Computed values

We ran HSE06 on Ni substituting for Zn in SrPtZn (P-6m2) (1 in 8) (remark: doubtful) and found that its ΔE_sub is 1.0 eV.
When the KGaSe2(001) surface (C2/c, No. 15) (film 10.7 angstroms in thickness) is calculated with SCAN+rVV10, the ionization energy is 5.6 eV.